[a calculation of masses (PBEsol's bands fitted to HSE06's, with spin-orbit coupling)] AlInTe3 (No. 9): complexity factor of the electrons in HSE06 = 2.1, density-of-states mass of the electrons in HSE06 = 0.51 mₑ, electron mass in HSE06, in the lightest direction = 0.22 mₑ, electron mass in HSE06, in the heaviest direction = 0.47 mₑ, least vertical distance from the electrons' band to the next, near its edge, in HSE06 = 0.16 eV, assured complexity factor of the electrons in HSE06 = 2.1
[a calculation of masses (PBEsol's bands fitted to HSE06's, with spin-orbit coupling)] ZnGe2Se3 (No. 156): complexity factor of the electrons in HSE06 = 10.7, density-of-states mass of the electrons in HSE06 = 1.41 mₑ, electron mass in HSE06, in the lightest direction = 0.23 mₑ, electron mass in HSE06, in the heaviest direction = 0.33 mₑ, least vertical distance from the electrons' band to the next, near its edge, in HSE06 = 1.06 eV, assured complexity factor of the electrons in HSE06 = 10.7